First-principles data

InNp2Rh2 in P4/mbm by optPBE-vdW → density of states within about 0.2 eV of the Fermi level 2.483 states/eV per atom, spin polarisation near the Fermi level 75.03 %, largest spin moment on one atom 3.504 μB
Br6CuSe2 in P-1, pressure: 1 GPa by rev-vdW-DF2 → density of states within about 0.2 eV of the Fermi level 0.383 states/eV per atom
Al2Co3Ni in Cm by AM05 → density of states within about 0.2 eV of the Fermi level 1.145 states/eV per atom, spin polarisation near the Fermi level -33.97 %, largest spin moment on one atom 0.923 μB
alpha-Sr2VO4 in I4/mmm by DFT (PBEsol) → density of states within about 0.2 eV of the Fermi level 0.327 states/eV per atom, spin polarisation near the Fermi level 82.99 %, largest spin moment on one atom 0.754 μB
C3Ge3Si4 in Cm by HSE06 hybrid DFT → density of states within about 0.2 eV of the Fermi level 0.074 states/eV per atom
AsInPPd5Y in P4mm by r2SCAN-L → density of states within about 0.2 eV of the Fermi level 0.416 states/eV per atom
CGaNb2 in R-3m by r2SCAN+SOC → density of states within about 0.2 eV of the Fermi level 0.429 states/eV per atom, mean Fermi velocity 5.003 10⁵ m/s
InTe4Ti2 in P2/m by r2SCAN+SOC (remark: doubtful) → density of states within about 0.2 eV of the Fermi level 0.677 states/eV per atom
Rh8Ru in I4/mmm, (001) plane strained biaxially by +2%, remaining dimensions unchanged by r2SCAN meta-GGA → density of states within about 0.2 eV of the Fermi level 1.143 states/eV per atom, energy relative to the unstrained cell 20.43 meV/atom, mean in-plane stress, positive in tension 11.65 GPa
UFeGa5 in P4/mmm, +3% uniaxial strain along [110] by optB88-vdW → density of states within about 0.2 eV of the Fermi level 1.056 states/eV per atom, largest spin moment on one atom 0.000 μB
CuNi5Sb2 in I4/mmm by DFT-LDA → density of states within about 0.2 eV of the Fermi level 0.925 states/eV per atom
Cu3Mo in Fm-3m, in the TiCu3 lattice by vdW-DF2 → density of states within about 0.2 eV of the Fermi level 0.812 states/eV per atom, mean Fermi velocity 2.522 10⁵ m/s